According to r2SCAN, La2Ag2SnSi in P3m1 has a Fermi-level density of states of 0.11 per eV per atom.
At the r2SCAN level, Nb2FeGe2 in C2/m shows a Fe–Ge nearest-neighbor distance of 2.28 angstrom and a Nb–Ge nearest-neighbor distance of 2.66 angstrom.
According to HSE06, SrCa7Mn6Ti2O23 in P1 has a calculated electronic band gap of 0.00 eV.
According to HSE06, hillite (Ca2Zn(PO4)2·2H2O) has a calculated electronic band gap of 6.85 eV.
According to r2SCAN, FeCo2Ni in I-4m2, tetragonal has a L* of 83, an a* value of 2, a color parameter b* of 3 and a colour coordinate C* (CIELAB) of 4.
At the r2SCAN+U level, Sr2Cr2O5N in P4/mmm, tetragonal shows a mean Sr Bader volume of 14.7 Å3, a mean Cr Bader volume of 6.7 Å3, a mean O Bader volume of 11.6 Å3 and a mean N Bader volume of 11.2 Å3.
According to r2SCAN, CaMgPuO6 in P-31c, trigonal has a calculated smallest direct band-gap energy Eg,dir of 0.54 eV and a calculated SOC-corrected band gap of 0.27 eV.
At the r2SCAN level, Sc4AsPSe2 in P2/m, monoclinic shows a Fermi-level density of states of 0.42 per eV per atom.